{"compound": "rhombohedral AuNSr2", "space_group": "#166", "method": "DFT (r2SCAN)", "√⟨u²⟩ per Cartesian component for Sr at 298 K [Å]": 0.113, "√⟨u²⟩ per Cartesian component for Au at 298 K [Å]": 0.230, "√⟨u²⟩ per Cartesian component for N at 298 K [Å]": 0.111}
{"compound": "Au3TaTe4", "space_group": "P-43m", "method": "r2SCAN+rVV10", "√⟨u²⟩ per Cartesian component for Au at 298 K [Å]": 0.145, "√⟨u²⟩ per Cartesian component for Ta at 298 K [Å]": 0.097, "√⟨u²⟩ per Cartesian component for Te at 298 K [Å]": 0.122}
{"compound": "monoclinic As2Ba2CuO8", "space_group": "#12", "method": "DFT (r2SCAN)", "√⟨u²⟩ per Cartesian component for Ba at 298 K [Å]": 0.098, "√⟨u²⟩ per Cartesian component for Cu at 298 K [Å]": 0.090, "√⟨u²⟩ per Cartesian component for As at 298 K [Å]": 0.088, "√⟨u²⟩ per Cartesian component for O at 298 K [Å]": 0.118}
{"compound": "Ba2ZrF8", "space_group": "Pnma", "method": "DFT (r2SCAN)", "√⟨u²⟩ per Cartesian component for Ba at 298 K [Å]": 0.096, "√⟨u²⟩ per Cartesian component for Zr at 298 K [Å]": 0.080, "√⟨u²⟩ per Cartesian component for F at 298 K [Å]": 0.120}
{"compound": "monoclinic BiO3Y", "space_group": "#15", "method": "DFT (r2SCAN)", "√⟨u²⟩ per Cartesian component for Y at 298 K [Å]": 0.078, "√⟨u²⟩ per Cartesian component for Bi at 298 K [Å]": 0.091, "√⟨u²⟩ per Cartesian component for O at 298 K [Å]": 0.110}
{"compound": "triclinic Al2BaO14P4", "space_group": "#2", "method": "DFT (r2SCAN)", "√⟨u²⟩ per Cartesian component for Ba at 298 K [Å]": 0.109, "√⟨u²⟩ per Cartesian component for Al at 298 K [Å]": 0.064, "√⟨u²⟩ per Cartesian component for P at 298 K [Å]": 0.062, "√⟨u²⟩ per Cartesian component for O at 298 K [Å]": 0.082}
{"compound": "tetragonal Rh5Sb5Ta4", "space_group": "#82", "method": "DFT (r2SCAN)", "√⟨u²⟩ per Cartesian component for Ta at 298 K [Å]": 0.060, "√⟨u²⟩ per Cartesian component for Rh at 298 K [Å]": 0.063, "√⟨u²⟩ per Cartesian component for Sb at 298 K [Å]": 0.067}
{"compound": "tetragonal CeNa6O5", "space_group": "#107", "method": "DFT (r2SCAN)", "√⟨u²⟩ per Cartesian component for Na at 298 K [Å]": 0.115, "√⟨u²⟩ per Cartesian component for Ce at 298 K [Å]": 0.077, "√⟨u²⟩ per Cartesian component for O at 298 K [Å]": 0.109}
{"compound": "spinel S4Y2Zn", "method": "DFT (r2SCAN)", "√⟨u²⟩ per Cartesian component for Y at 298 K [Å]": 0.091, "√⟨u²⟩ per Cartesian component for Zn at 298 K [Å]": 0.103, "√⟨u²⟩ per Cartesian component for S at 298 K [Å]": 0.092}
{"compound": "CoCrSbO6", "space_group": "P42nm", "method": "r2SCAN+U", "√⟨u²⟩ per Cartesian component for Co at 298 K [Å]": 0.049, "√⟨u²⟩ per Cartesian component for Cr at 298 K [Å]": 0.052, "√⟨u²⟩ per Cartesian component for Sb at 298 K [Å]": 0.050, "√⟨u²⟩ per Cartesian component for O at 298 K [Å]": 0.067}
{"compound": "orthorhombic KRbS", "space_group": "#62", "method": "r2SCAN+rVV10", "√⟨u²⟩ per Cartesian component for Rb at 298 K [Å]": 0.166, "√⟨u²⟩ per Cartesian component for K at 298 K [Å]": 0.152, "√⟨u²⟩ per Cartesian component for S at 298 K [Å]": 0.142}
{"compound": "MnAl12", "space_group": "Im-3", "method": "DFT (r2SCAN)", "√⟨u²⟩ per Cartesian component for Mn at 298 K [Å]": 0.065, "√⟨u²⟩ per Cartesian component for Al at 298 K [Å]": 0.085}